Simulation summary

According to DFT-LDA, NaKCsP [No. 164] (remark: doubtful: it relaxed to a cell whose proportions differ from the given one's by over 8%) has a ΔH_f of -0.3 eV/atom.
According to N12, Al₅N₂P₂Sb [No. 160] (same cell size and shape as Ga₅N₂P₂Sb) (remark: doubtful) has a density of states within about 0.2 eV of the Fermi energy of 0.212 states/eV per atom.
At the SevenNet-0 (machine-learned potential) level, NaRhF6 [R-3] (-0.8% biaxial strain in the (0001) plane) (remark: doubtful: it relaxed to a cell whose proportions differ from the given one's by over 8%) shows a V/N of 16 Å3/atom.
According to r2SCAN meta-GGA, Mg2SnSiN4 [I-42m] has a lattice parameter a of 4.511 angstrom, a lattice parameter c of 9.482 angstrom, a density of 4.327 g/cm³, an average distance from each atom to its closest neighbor of 1.881 angstrom, a shortest Sn–X distance (X in the first shell) of 2.087 angstrom and a maximum first-shell Sn–neighbour separation r_max of 2.087 angstrom.
According to optB88-vdW, ZnMg₂O₃ [No. 164] has a V/N of 10 Å3/atom.
At the HISS level, AuBiS2 [R-3m] shows a calculated E_gap of 1.5 eV.
According to HSE06 hybrid DFT, BaRhCoP2 [I-4m2] (on the lattice of BaRhCoAs2) has a density of states within about 0.2 eV of the Fermi energy of 0.375 states/eV per atom, a degree of spin polarisation around E_F of 37.76 % and a highest spin moment of any atom of 1.398 μ_B.
At the r2SCAN meta-GGA level, CuLaO₃ [No. 167] (biaxially strained by -0.5% in the (101̄0) plane) (remark: without LO-TO splitting) shows a maximum zone-center phonon frequency (no LO-TO splitting) of 599 cm⁻¹.
According to SOGGA, GaRuAl [No. 47] has a Poisson's ratio (Hill) of 0.279, a polycrystalline P-wave velocity of 6.132 km/s, an aggregate shear-wave velocity V_S of 3.397 km/s and a Debye temperature from elastic wave velocities of 443.4 K.
According to DD-PBE0, GaAl₃As₃Bi [No. 160] has a calculated E_gap of 0.7 eV.
According to DFT (PBEsol), Ag₃ZnPt₄La₂ [No. 21] (biaxially strained by +1% in the (100) plane) has a density of states within about 0.2 eV of the Fermi energy of 0.369 states/eV per atom, an E_strain of 2.307 meV atom⁻¹ and an average in-plane stress (σ_xx + σ_yy)/2 (tensile > 0) of 1.843 GPa.
At the r2SCAN meta-GGA level, Nb₂V [No. 139] (same cell size and shape as VMo₂) shows an average distance from each atom to its closest neighbor of 2.650 angstrom and a mean Nb-site bond distance (CN = 8) of 2.697 angstrom.